* Si-I, Cl_i–V_Si, M_tot = 1 μ_B at q = +2, M_tot = 0 μ_B at q = +1: HISS (remark: may be a broken-symmetry spin state; other motions may carry the capture; such barriers missed their lab check, and real ones can be far lower) Marcus capture barrier (electron capture at charge +2) 1.53 eV
* hexagonal GaN, K_Ga, M_tot = 1 μ_B at q = +1, M_tot = 2 μ_B at q = 0: DD-r²SCAN (remark: the spin is unsure; may be a broken-symmetry spin state; such barriers missed their lab check, and real ones can be far lower) Marcus capture barrier (hole capture at charge 0) 0.06 eV
* beta-Si3N4, Os_Si, M_tot = 0 μ_B at q = 0, M_tot = 1 μ_B at q = -1: DD-r²SCAN (remark: the carrier changes its orbital on the way; such barriers missed their lab check, and real ones can be far lower) Marcus capture barrier (electron capture at charge 0) 1.37 eV
* m-HfO2, Li_Hf, M_tot = 1 μ_B at q = -2, M_tot = 0 μ_B at q = -3: hybrid DFT (HSE06) (remark: one charge is never the lowest (negative U); from an extrapolated curve; such barriers missed their lab check, and real ones can be far lower) Marcus capture barrier (electron capture at charge -2) 1.62 eV
* β-Ga2O3 in C2/m, C on O's site, on the O site with 4 Ga neighbours at a mean 2.01 Å, net spin 1 μB at charge -1 and 0 μB at charge -2, in a metastable form at charge -1: DFT (r2SCAN) (remark: the host also self-traps holes; such barriers missed their lab check, and real ones can be far lower) Marcus capture barrier (hole capture at charge -2) 0.58 eV
* monoclinic ZrO2 in P21/c, Te on O's site, on the O site with 4 Zr neighbours at a mean 2.21 Å, net spin 1 μB at charge +5 and 0 μB at charge +4, in a metastable form at charge +4: DFT (r2SCAN) (remark: it has rearranged away from the named sites; one charge is never the lowest (negative U); an unsure charge correction; such barriers missed their lab check, and real ones can be far lower) Marcus capture barrier (electron capture at charge +5) 2.22 eV
* 4H-SiC, Rh_Si, hexagonal Si site, spin moment 0 μB in charge state +1 and 1 μB in charge state 0: DFT (r2SCAN) (remark: such barriers missed their lab check, and real ones can be far lower) Marcus capture barrier (electron capture at charge +1) 0.95 eV, classical capture barrier from the configuration-coordinate curves (hole capture at charge 0) 1.00 eV, Marcus capture barrier (hole capture at charge 0) 0.84 eV
* low quartz (SiO2), Ir_Si, total magnetization (μB): 3 for q = 0, 2 for q = -1, metastable minimum for q = -1: HISS (remark: such barriers missed their lab check, and real ones can be far lower) Marcus capture barrier (electron capture at charge 0) 2.08 eV
* zinc-blende Si0.5Ge0.5 in F-43m, cubic, Pt_Si, ordered-alloy cell, N↑ − N↓ equivalent to 1 μB with defect charge -1 and 0 μB with defect charge -2: DFT (r2SCAN) (remark: the same atoms are lower as another defect; the spin is unsure; one charge would lose its carrier to a band; the carrier changes its orbital on the way; such barriers missed their lab check, and real ones can be far lower) Marcus capture barrier (electron capture at charge -1) 0.13 eV, Marcus capture barrier (hole capture at charge -2) 1.98 eV
* α-Al2O3, Fe_Al, total magnetization (μB): 4 for q = +1, 5 for q = 0, metastable minimum for q = +1: DD-r²SCAN (remark: such barriers missed their lab check, and real ones can be far lower) Marcus capture barrier (hole capture at charge 0) 0.01 eV
* diamond-cubic Ge in Fd-3m, cubic, Zn_i, M_tot = 1 μ_B at q = +1, M_tot = 0 μ_B at q = 0: DD-r²SCAN (remark: such barriers missed their lab check, and real ones can be far lower) Marcus capture barrier (electron capture at charge +1) 2.48 eV, classical capture barrier from the configuration-coordinate curves (hole capture at charge 0) 2.13 eV
* zircon-type HfSiO4, V_Si, M_tot = 3 μ_B at q = +1, M_tot = 2 μ_B at q = 0: DD-r²SCAN (remark: the same atoms are lower as another defect; the spin is unsure; a real capture probably passes through an excited state; such barriers missed their lab check, and real ones can be far lower) Marcus capture barrier (hole capture at charge 0) 0.12 eV
* w-AlN, C_i, total magnetization (μB): 0 for q = +2, 1 for q = +1, metastable minimum for q = +2: HISS (remark: the carrier changes its orbital on the way; one vibration describes it poorly; such barriers missed their lab check, and real ones can be far lower) Marcus capture barrier (hole capture at charge +1) 0.13 eV